First-principles data

Compound	Symmetry	System	Method	Calculated electronic band gap [eV]	lab value
Ta2MoCo9	P-3m1	(0001) surface, 6.2 Å film	r2SCAN	0.00	-
Mg2 Pd3 Sn2	R3m	-	HSE06	0.00	-
Ga2 Mg2 S5	P-3m1	-	HSE06+D3	2.44	-
NaAgZn2In2S6	Pm	-	HSE06	1.73	-
(001)-oriented Sb1 Sc2 Se1 surface	Pnma	slab thickness = 20.2 Å	HSE06	0.00	-
Na2Nb2Se3S	P3m1	-	HISS	1.12	-
(110)-oriented Mo4 Nb4 W3 surface	C2/m	slab thickness = 13.3 Å	HSE06	0.00	-
(001)-oriented Ni1 Ti1 surface	P21/m	slab thickness = 18.6 Å	HSE06	0.00	bulk Ni1 Ti1 (martensite, P21/m): band gap 0 eV (metallic, no gap)
Ba2 Co1 N2	C2/m	-	vdW-DF-cx	0.00	-
(11-20)-oriented Ge2 Mg1 Sr1 Zn2 surface	P-3m1	slab thickness = 10.7 Å	HSE12s	0.00	-
As1 C1 Sb2 Zr4	-	(11-20)-oriented film, roughly 7 Å in thickness, outermost Sb sites occupied by Bi	HSE03	0.00	-
NbMo4	I4/m	(100) surface, 7.1 Å film	PBEsol	0.00	-